*MoOBr3 → *MoBr3 + *O on Mo(110) predosed with oxygen to 8.0 atoms nm⁻², 1.12 nm² of surface per periodic cell
functional: optB88-vdW//rev-vdW-DF2
remark: the same calculation in rev-vdW-DF2 missed its lab check on clean surfaces' barriers; the layer rearranges into a higher form than its reference, and a lower one may exist; the barrier may be far too high, as the top wasn't joined to the reactant; no saddle, as the path falls straight to the products
energy of the highest point on the proposed path relative to the adsorbed reactant: 0.56 eV